{"formula": "V4Mo4Cr", "sg": "I4/mmm", "xc": "DFT-r2SCAN", "formation energy [eV/atom]": -0.1}
{"formula": "rocksalt holmium monotelluride", "sg": "Fm-3m", "xc": "r²SCAN+rVV10", "shear modulus [GPa]": 26.2, "Young's modulus [GPa]": 70.2, "Poisson ratio": 0.34, "density [g/cm³]": 8.65, "hydrostatic bulk modulus [GPa]": 73.6, "universal anisotropy index": 10}
{"formula": "zincblende zinc telluride", "xc": "r²SCAN+rVV10", "mean Bader basin volume (Zn) [Å³]": 16.8, "mean Bader basin volume (Te) [Å³]": 39.4}
{"formula": "TlNdP2S7", "sg": "P2_1/c", "xc": "r²SCAN+rVV10", "electrons per atom (filled shells, Tl 6s)": 2.0, "band centre from the valence band top (filled shells, Tl 6s) [eV]": -3.66, "electrons per atom (filled shells, Tl 6p)": 0.8, "electrons per atom (filled shells, Nd 5d)": 1.8, "electrons per atom (filled shells, P 3p)": 2.8, "electrons per atom (filled shells, S 3p)": 4.5}